DFT results

DFT-LDA gives a nanosheet of rhombohedral bismuth(III) iodide (N = 2 layers) an electron affinity of 4.18 eV. HSEsol predicts that a nanosheet of trigonal PtS₂ (platinum disulphide) (P-3m1, No. 164) (1 layer thick) has an electron affinity of 4.43 eV. DFT (PBE) gives the α-divanadium pentoxide(010) surface (11.6 Å thick) an electron affinity of 5.37 eV. Measurements on V2O5 (Pmmn) find an electron affinity of 6.46 eV. DFT (PBEsol) gives the (110) surface of In2Si2O7 (C2/m) (15.7 Å film) an electron affinity of 5.14 eV. DFT-LDA gives the (100) surface of tetragonal WO3 (P4/ncc) (10.5 Å film) an electron affinity of 7.31 eV. When WO3 (P21/c) is measured, the electron affinity is 6.4 eV. DFT (PBEsol) gives the chalcopyrite copper gallium ditelluride(110) surface (8.6 Å thick) an electron affinity of 3.93 eV. HSE06@PBE predicts that the monoclinic zirconium(IV) oxide(010) surface (P2₁/c, No. 14) (7.9 Å thick) has an electron affinity of 1.35 eV. As measured, ZrO2 (phase not stated) has an electron affinity of 2.5 eV. DFT (PBE) gives the (11-20) surface plane of trigonal CuInO₂ (copper indium oxide) (P3m1, No. 156) (5.2 Å thick) an electron affinity of 4.64 eV. HSE06@PBE predicts that a nanosheet of monoclinic Mo₂S₃Se (Cm, No. 8) (N = 2 layers) (remark: doubtful) has an electron affinity of 3.56 eV. DFT (PBE) predicts that the trigonal CdZnTe₂(11-20) surface (P3m1, No. 156) (6.8 Å thick) has an electron affinity of 3.59 eV. r2SCAN meta-GGA gives the tetragonal ZrOSe(100) surface (P4/nmm, No. 129) (7.3 Å thick) an electron affinity of 3.89 eV. DFT (PBEsol) predicts that the scheelite calcium wolframate(001) surface (8.6 Å thick) has an electron affinity of 3.62 eV. HSE06@PBE gives a nanosheet of monoclinic Sn₂SSe₃ (Cm, No. 8) (N = 2 layers) (remark: doubtful) an electron affinity of 4.97 eV. PW91 predicts that the orthorhombic Ga₃NAs₂(100) surface (Imm2, No. 44) (3.7 Å thick) has an electron affinity of 3.34 eV. DFT-LDA gives the trigonal MgZn₂Te₃(11-20) surface (P3m1, No. 156) (6.5 Å thick) an electron affinity of 3.79 eV. rSCAN gives a nanosheet of MoS₂ (moly disulfide) an electron affinity of 4.50 eV.